DFT results

We ran MACE-MPA-0 (machine-learned potential) on Zn2GaMg in Pmma and found that its E$_{form}$ is -0.06 eV atom⁻¹.

When Au1 Ba1 Ga1 Zn2 in I4mm, no. 107 is calculated with PET-OMat-S (machine-learned potential), the polycrystalline shear modulus in the Voigt-Reuss-Hill approximation is 13.93 GPa, the VRH-averaged elastic modulus E is 38.09 GPa, the elastic stiffness c11 is 76.79 GPa, the elastic stiffness c12 is 23.23 GPa, the elastic stiffness c13 is 43.21 GPa and the elastic stiffness c33 is 56.92 GPa.

When As1 P1 in C2/m, no. 12 is calculated with PBEsol, the cell volume per atom is 18.2 Å³/atom.

We ran MACE-MPA-0 (machine-learned potential) on Ge1 V5 in P$\bar{6}$2m, no. 189 and found that its cell volume per atom is 13.6 Å³/atom.

When In1 Ni1 Pt6 in P4/mmm, no. 123 (-1% biaxial strain parallel to (100)) is calculated with MACE-MPA-0 (machine-learned potential), the cell volume per atom is 15.5 Å³/atom.

We ran r2SCAN+SOC on Sn1 Te4 W1 in Cm, no. 8 and found that its electronic density of states near the Fermi level (within about 0.2 eV) is 0.532 states/eV per atom.

When VCoGe in Pnma (+1% biaxial strain in the (100) plane) is calculated with r2SCAN, the cell volume per atom is 12.7 Å³/atom.

When tetragonal scheelite BiVO$_{4}$ is calculated with HSE06, the a is 5.115 Å, the c-axis lattice parameter is 11.63 Å, the calculated density is 7.073 g/cc and the ⟨d$_{NN}$⟩ is 1.833 Å. Measurements on it find a = 5.147, c = 11.722 Å (tetragonal scheelite type). Measurements on BiVO4 (pucherite, Pbcn) find a density of 6.57 g/cm³ (calculated from X-ray cell).